Calculated properties

r2SCAN meta-GGA run on rock-salt SnSe (Fm-3m), +2.4% uniaxial strain along [110], other dimensions held finished: energy relative to the unstrained structure = 4.259 meV atom⁻¹, uniaxial tensile stress (negative in compression) = 2.094 GPa
PET-OMat-S (machine-learned potential) run on tetragonal FeTa5 (P4/mmm), -2.4% (100) biaxial strain finished: energy relative to the unstrained structure = 13.08 meV atom⁻¹, mean in-plane normal stress in the tension-positive convention = -5.350 GPa
rVV10 run on monoclinic Cl3IPt (C2/m), +1.2% (001) biaxial strain finished: energy relative to the unstrained structure = 1.248 meV atom⁻¹, mean in-plane normal stress in the tension-positive convention = 0.626 GPa
GGA-PBEsol run on tetragonal HgO2Rb2 (I4/mmm), -1% (110) biaxial strain finished: energy relative to the unstrained structure = 1.324 meV atom⁻¹, mean in-plane normal stress in the tension-positive convention = -0.795 GPa
GGA-PBEsol run on rhombohedral HNaSeZn (R-3m), -1.5% (11-20) biaxial strain finished: energy relative to the unstrained structure = 1.697 meV atom⁻¹, mean in-plane normal stress in the tension-positive convention = -1.023 GPa
r2SCAN meta-GGA run on tetragonal Ba2HfSe4 (I4/mmm), +1% (001) biaxial strain finished: energy relative to the unstrained structure = 2.157 meV atom⁻¹, mean in-plane normal stress in the tension-positive convention = 1.080 GPa
GGA-PBEsol run on tetragonal Al3CoNiRu (P4mm), +2% biaxial strain in (001), no Poisson relaxation finished: energy relative to the unstrained structure = 12.61 meV atom⁻¹, mean in-plane normal stress in the tension-positive convention = 7.913 GPa
PET-OMAD-S+D3(BJ) (machine-learned potential) run on NiAs-type MgSe (P63/mmc), -1.5% biaxial strain in the (0001) plane finished: energy relative to the unstrained structure = 4.083 meV atom⁻¹, mean in-plane normal stress in the tension-positive convention = -2.289 GPa
PET-OMAD-S (machine-learned potential) run on chalcopyrite silver aluminum telluride, ε_[110] = +1.6%, uniaxial finished: energy relative to the unstrained structure = 0.978 meV atom⁻¹, uniaxial tensile stress (negative in compression) = 0.662 GPa
PET-OMat-S (machine-learned potential) run on tetragonal Cd2OTe (I-42d), +3% biaxial strain in (001), no Poisson relaxation finished: energy relative to the unstrained structure = 15.13 meV atom⁻¹, mean in-plane normal stress in the tension-positive convention = 3.042 GPa
GGA-PBEsol run on tetragonal cadmium indium sulfide (CdIn2S4) (I-42m), [001]–[100] shear strain: +1.5% finished: energy relative to the unstrained structure = 0.367 meV atom⁻¹, shear stress = 0.314 GPa
PBEsol+D3 run on tetragonal CuLa2LiO2S2 (P-4m2), +1.6% biaxial strain in (100), no Poisson relaxation finished: energy relative to the unstrained structure = 4.925 meV atom⁻¹, mean in-plane normal stress in the tension-positive convention = 2.965 GPa
r²SCAN+D4 run on cubic Al3BN4 (P-43m), +1% (110) biaxial strain finished: energy relative to the unstrained structure = 3.118 meV atom⁻¹, mean in-plane normal stress in the tension-positive convention = 5.419 GPa
GGA-PBEsol run on tetragonal Ga2SSi (I-42d), under uniaxial strain of +2% in the [100] direction, other dimensions fixed finished: energy relative to the unstrained structure = 2.581 meV atom⁻¹, uniaxial tensile stress (negative in compression) = 1.924 GPa
bond-order (force field) run on wurtzite zinc telluride (P63mc), ε_[0001] = +3%, uniaxial finished: energy relative to the unstrained structure = 5.230 meV atom⁻¹, uniaxial tensile stress (negative in compression) = 1.993 GPa
GGA-PBEsol run on orthorhombic perovskite yttrium indium oxide, [001]–[010] shear strain: +0.75% finished: energy relative to the unstrained structure = 0.101 meV atom⁻¹, shear stress = 0.336 GPa